DFT results

Calculations on Ga substituting for Pd in PdNb2S4Se2 (C2/m) (1 in 5) with r2SCAN yield a DOS within ~0.4 eV of E_F of 0.153 states/eV per atom.
Calculations on a neutral missing iridium atom (site 3 of 4) in Zr-Ta-Ir compound ZrTa₂Ir₉ (P4/mmm) (24-site supercell) with r2SCAN yield a DOS within ~0.4 eV of E_F of 0.557 states/eV per atom.